formula  symmetry  case  functional  result
hafnium trisulfide  P21/m  Ta substitutional on Hf (Ta_{Hf}), (001)-oriented, in-plane biaxial strain of +1.5%, 1 of 8 sites doped  PBE+D3(BJ)  lattice constant a 5.121 Å; unit-cell parameter b 3.626 Å; c 8.774 Å; average of the 8 shortest interatomic distances from the doping site 2.567 Å; change in average atomic volume -0.339 %
SiGe7  P-43m  C substitutional on Ge (C_{Ge}) (next to 4 Ge), on 1 of 56 sublattice sites  DFT (PBE)  lattice constant a 5.682 Å; average of the 4 shortest interatomic distances from the doping site 2.120 Å; change in average atomic volume -2.031 %